According to r2SCAN+rVV10, PtSnTe4 (P2/m) has an abs. cross section per particle volume (small sphere in water, 400–700 nm) of 16 μm²/μm³ and an abs. cross section per particle volume (small sphere in water, 700–1350 nm) of 3.2 μm²/μm³.
At the DFT-r2SCAN level, Ca2Rh3Al9 (Cmcm, No. 63) shows an abs. cross section per particle volume (small sphere in water, 400–700 nm) of 12 μm²/μm³ and an abs. cross section per particle volume (small sphere in water, 700–1350 nm) of 8.3 μm²/μm³.
At the DFT-r2SCAN level, HfPd2Au4 (C2/m, No. 12) shows an abs. cross section per particle volume (small sphere in water, 400–700 nm) of 14 μm²/μm³ and an abs. cross section per particle volume (small sphere in water, 700–1350 nm) of 5.2 μm²/μm³.
At the DFT-r2SCAN level, Ta2Nb5 (R-3m, No. 166) shows an abs. cross section per particle volume (small sphere in water, 400–700 nm) of 14 μm²/μm³ and an abs. cross section per particle volume (small sphere in water, 700–1350 nm) of 4.5 μm²/μm³.
At the DFT-r2SCAN level, Ca2Pt4ZnAl3 (P-4m2, No. 115) shows an abs. cross section per particle volume (small sphere in water, 400–700 nm) of 26 μm²/μm³ and an abs. cross section per particle volume (small sphere in water, 700–1350 nm) of 4.1 μm²/μm³.
According to DFT-r2SCAN, α2-Ti3Ga has an abs. cross section per particle volume (small sphere in water, 400–700 nm) of 14 μm²/μm³ and an abs. cross section per particle volume (small sphere in water, 700–1350 nm) of 5.0 μm²/μm³.
At the DFT-r2SCAN level, LaYbZn2 (Fm-3m, No. 225) shows an abs. cross section per particle volume (small sphere in water, 400–700 nm) of 18 μm²/μm³ and an abs. cross section per particle volume (small sphere in water, 700–1350 nm) of 6.2 μm²/μm³.
According to DFT-r2SCAN, PdPt2Be3 (P-3m1, No. 164) has an abs. cross section per particle volume (small sphere in water, 400–700 nm) of 21 μm²/μm³ and an abs. cross section per particle volume (small sphere in water, 700–1350 nm) of 5.8 μm²/μm³.
At the DFT-r2SCAN level, Y2Au4InAl3 (P-4m2, No. 115) shows an abs. cross section per particle volume (small sphere in water, 400–700 nm) of 22 μm²/μm³ and an abs. cross section per particle volume (small sphere in water, 700–1350 nm) of 5.9 μm²/μm³.
According to DFT-r2SCAN, Sc6P5S (C2/m, No. 12) has an abs. cross section per particle volume (small sphere in water, 400–700 nm) of 12 μm²/μm³ and an abs. cross section per particle volume (small sphere in water, 700–1350 nm) of 4.8 μm²/μm³.
According to DFT-r2SCAN, Nb10Si3B3 (Fmm2, No. 42) has an abs. cross section per particle volume (small sphere in water, 400–700 nm) of 12 μm²/μm³ and an abs. cross section per particle volume (small sphere in water, 700–1350 nm) of 4.4 μm²/μm³.
According to DFT-r2SCAN, LaRh6SiSb3 (P-6m2, No. 187) has an abs. cross section per particle volume (small sphere in water, 400–700 nm) of 13 μm²/μm³ and an abs. cross section per particle volume (small sphere in water, 700–1350 nm) of 4.7 μm²/μm³.
At the DFT-r2SCAN level, Pd2Au3Zn4 (C2/m) shows an abs. cross section per particle volume (small sphere in water, 400–700 nm) of 29 μm²/μm³ and an abs. cross section per particle volume (small sphere in water, 700–1350 nm) of 3.0 μm²/μm³.
According to DFT-r2SCAN, HfZrPt2 (Amm2) has an abs. cross section per particle volume (small sphere in water, 400–700 nm) of 16 μm²/μm³ and an abs. cross section per particle volume (small sphere in water, 700–1350 nm) of 5.3 μm²/μm³.
According to DFT-r2SCAN, filled skutterudite YOs4P12 has an abs. cross section per particle volume (small sphere in water, 400–700 nm) of 6.6 μm²/μm³ and an abs. cross section per particle volume (small sphere in water, 700–1350 nm) of 1.8 μm²/μm³.
At the DFT-r2SCAN level, Ti2Pd3Cu2 (C2/m) shows an abs. cross section per particle volume (small sphere in water, 400–700 nm) of 9.9 μm²/μm³ and an abs. cross section per particle volume (small sphere in water, 700–1350 nm) of 3.9 μm²/μm³.
According to DFT-r2SCAN, LaRh2As2 (C2/m, No. 12) has an abs. cross section per particle volume (small sphere in water, 400–700 nm) of 16 μm²/μm³ and an abs. cross section per particle volume (small sphere in water, 700–1350 nm) of 6.4 μm²/μm³.
At the DFT-r2SCAN level, MgPd2CuH (P4/mmm, No. 123) shows an abs. cross section per particle volume (small sphere in water, 400–700 nm) of 19 μm²/μm³ and an abs. cross section per particle volume (small sphere in water, 700–1350 nm) of 3.3 μm²/μm³.
According to DFT-r2SCAN, ScRhIn2 (Cmcm, No. 63) has an abs. cross section per particle volume (small sphere in water, 400–700 nm) of 13 μm²/μm³ and an abs. cross section per particle volume (small sphere in water, 700–1350 nm) of 5.7 μm²/μm³.
According to DFT-r2SCAN, NbCuZn (I4mm, No. 107) has an abs. cross section per particle volume (small sphere in water, 400–700 nm) of 14 μm²/μm³ and an abs. cross section per particle volume (small sphere in water, 700–1350 nm) of 6.4 μm²/μm³.
At the DFT-r2SCAN level, C15 SrPd2 shows an abs. cross section per particle volume (small sphere in water, 400–700 nm) of 20 μm²/μm³ and an abs. cross section per particle volume (small sphere in water, 700–1350 nm) of 4.6 μm²/μm³.
At the DFT-r2SCAN level, NbZnGa2 (I-4m2, No. 119) shows an abs. cross section per particle volume (small sphere in water, 400–700 nm) of 8.4 μm²/μm³ and an abs. cross section per particle volume (small sphere in water, 700–1350 nm) of 5.9 μm²/μm³.
According to DFT-r2SCAN, Pt4Ag (Immm) has an abs. cross section per particle volume (small sphere in water, 400–700 nm) of 14 μm²/μm³ and an abs. cross section per particle volume (small sphere in water, 700–1350 nm) of 2.3 μm²/μm³.
According to DFT-r2SCAN, MgCu2Ga4 (C2/m, No. 12) has an abs. cross section per particle volume (small sphere in water, 400–700 nm) of 7.9 μm²/μm³ and an abs. cross section per particle volume (small sphere in water, 700–1350 nm) of 2.4 μm²/μm³.
According to DFT-r2SCAN, CaLaCu (Cmcm, No. 63) has an abs. cross section per particle volume (small sphere in water, 400–700 nm) of 37 μm²/μm³ and an abs. cross section per particle volume (small sphere in water, 700–1350 nm) of 5.7 μm²/μm³.
According to DFT-r2SCAN, Ca2Ir2InGe3 (Cm, No. 8) has an abs. cross section per particle volume (small sphere in water, 400–700 nm) of 19 μm²/μm³ and an abs. cross section per particle volume (small sphere in water, 700–1350 nm) of 6.5 μm²/μm³.
According to DFT-r2SCAN, SrAl7 (Fm-3m, No. 225) has an abs. cross section per particle volume (small sphere in water, 400–700 nm) of 5.5 μm²/μm³ and an abs. cross section per particle volume (small sphere in water, 700–1350 nm) of 2.1 μm²/μm³.
According to DFT-r2SCAN, Pd7ZnP2 (I4/mmm) has an abs. cross section per particle volume (small sphere in water, 400–700 nm) of 18 μm²/μm³ and an abs. cross section per particle volume (small sphere in water, 700–1350 nm) of 4.8 μm²/μm³.
At the DFT-r2SCAN level, Hf2NiPd3Al2 (P3m1, No. 156) shows an abs. cross section per particle volume (small sphere in water, 400–700 nm) of 14 μm²/μm³ and an abs. cross section per particle volume (small sphere in water, 700–1350 nm) of 8.1 μm²/μm³.
According to r2SCAN+rVV10, TiVS4 (C2/m, No. 12) has an abs. cross section per particle volume (small sphere in water, 400–700 nm) of 15 μm²/μm³ and an abs. cross section per particle volume (small sphere in water, 700–1350 nm) of 5.5 μm²/μm³.
At the DFT-r2SCAN level, Zr9Mo4Ir (P63/mmc, No. 194) shows an abs. cross section per particle volume (small sphere in water, 400–700 nm) of 12 μm²/μm³ and an abs. cross section per particle volume (small sphere in water, 700–1350 nm) of 3.6 μm²/μm³.
According to DFT-r2SCAN, CaSc3Zr2N6 (C2/m, No. 12) has an abs. cross section per particle volume (small sphere in water, 400–700 nm) of 5.5 μm²/μm³ and an abs. cross section per particle volume (small sphere in water, 700–1350 nm) of 21 μm²/μm³.